DFT results

* Zn₂PN₃ in Imm2: DFT-HSE06 computed minimum direct band gap 2.99 eV